Simulation summary

Formula, Space group, System, Method, Remark, Result
LaNi4Ge2, I4/mcm, -, PBEsol, -, D(E) averaged from about 0.4 eV below to about 0.4 eV above EF 0.689 states/eV per atom; VRH shear modulus G 39.93 GPa; polycrystalline Young's modulus (Hill) 110.2 GPa; single-crystal elastic constant C11 229.9 GPa; single-crystal elastic constant C12 95.98 GPa; single-crystal elastic constant C13 124.7 GPa
ordered Ta1.5Nb0.5Mn, P4/mmm, -, OFR2, -, D(E) averaged from about 0.2 eV below to about 0.2 eV above EF 0.531 states/eV per atom
ordered W1.5Mo0.5Cr, P4/mmm, -, HSE06, -, D(E) averaged from about 0.2 eV below to about 0.2 eV above EF 0.302 states/eV per atom
NbMn4In, F-43m, "substitutional Pb on the In site, substituted fraction x = 1/4", HSE06, doubtful: it includes the strain energy of another functional's geometry, energy of substitution 0.31 eV